| compound | symmetry | theory | Curie Weiss temperature [K] |
|---|---|---|---|
| BaFe2Nb4O14 | P-1 | r²SCAN+U | -19 |